monoclinic Dy2MgTiO6 (space group Pm, no. 6) by r2SCAN (remark: 4f moments left out) -> magnetic moment 0.0 μ_B/atom
monoclinic Ca5Co2Sc2O12 (space group C2, no. 5) by r²SCAN+U -> D_calc 3.90 g cm⁻³, formation energy ΔE_cp relative to the most competing phases 71 meV/atom
hexagonal ScB3 (space group P6/mmm, no. 191), (11-22) slab by r2SCAN -> workfunction 2.8 eV
cubic NiCu7 (space group Fm-3m, no. 225) by r2SCAN -> r2SCAN λ⟨ω²⟩ with spin-orbit correction where applied 44 meV², r2SCAN logarithmically averaged phonon energy ħω_log, with the spin-orbit coupling correction if any 19.0 meV